Computed values

Crystal; Space group; Theory; Result
orthorhombic Ga2AlN3; Cmc2_1, orthorhombic; r2SCAN+rVV10; "density 5.24 g/cm3; energy relative to the most stable decomposition products 1 meV/atom; E_coh per atom 5.05 eV/atom"
SrTa7O9; P4/mmm; DFT-r2SCAN; "density 11.60 g/cm3; energy relative to the most stable decomposition products 34 meV/atom; E_coh per atom 7.37 eV/atom; D(E_F) 0.18 per eV per atom"
La3Ti4O12; Amm2; r2SCAN+rVV10; "density 5.69 g/cm3; energy relative to the most stable decomposition products 23 meV/atom; E_coh per atom 7.12 eV/atom; D(E_F) 0.26 per eV per atom"
tetragonal CuGa5Te8; P-42m, tetragonal; DFT-r2SCAN; "density 5.59 g/cm3; energy relative to the most stable decomposition products 7 meV/atom; E_coh per atom 2.97 eV/atom"
LaIrAl4; Pmma; DFT-r2SCAN; "density 6.32 g/cm3; E_coh per atom 4.99 eV/atom; D(E_F) 0.161 per eV per atom"
orthorhombic SrPd4Si2; Cmmm, orthorhombic; DFT-r2SCAN; "density 7.75 g/cm3; energy relative to the most stable decomposition products 86 meV/atom; E_coh per atom 4.60 eV/atom; D(E_F) 0.52 per eV per atom"
monoclinic Cu3AsSe2S2; C2, monoclinic; DFT-r2SCAN; "density 5.14 g/cm3; energy relative to the most stable decomposition products 24 meV/atom; E_coh per atom 3.42 eV/atom"
ZnAlPS; R3m; r2SCAN+rVV10; "density 3.25 g/cm3; energy relative to the most stable decomposition products -8 meV/atom; E_coh per atom 3.87 eV/atom"
tetragonal SnGe2O6; P4_2/mnm, tetragonal; r2SCAN+rVV10; "density 6.56 g/cm3; energy relative to the most stable decomposition products 35 meV/atom; E_coh per atom 5.07 eV/atom"
TlAsO2; Cc; r2SCAN+rVV10; "density 7.05 g/cm3; energy relative to the most stable decomposition products -11 meV/atom; E_coh per atom 3.95 eV/atom"
tetragonal tribarium silicate (Ba3SiO5); I4/mcm, tetragonal; r2SCAN+rVV10; "density 5.84 g/cm3; energy relative to the most stable decomposition products -10 meV/atom; E_coh per atom 6.09 eV/atom"
tetragonal Gd3AlO; P4/mbm, tetragonal; DFT-r2SCAN; "density 7.71 g/cm3; energy relative to the most stable decomposition products 22 meV/atom; E_coh per atom 5.12 eV/atom; D(E_F) 0.37 per eV per atom"
monoclinic Li2Sn2S3; C2/m, monoclinic; r2SCAN+rVV10; "density 3.87 g/cm3; energy relative to the most stable decomposition products 45 meV/atom; E_coh per atom 3.67 eV/atom"
ScCu6Si2; P4/mmm; DFT-r2SCAN; "density 6.75 g/cm3; energy relative to the most stable decomposition products 39 meV/atom; E_coh per atom 4.34 eV/atom; D(E_F) 0.33 per eV per atom"
BaMg2P2; P-3m1; r2SCAN+rVV10; "density 3.31 g/cm3; energy relative to the most stable decomposition products -120 meV/atom; E_coh per atom 3.72 eV/atom"
tetragonal Y2SbTe; P4/mmm, tetragonal; DFT-r2SCAN; "density 6.00 g/cm3; energy relative to the most stable decomposition products 7 meV/atom; E_coh per atom 4.77 eV/atom; D(E_F) 0.36 per eV per atom"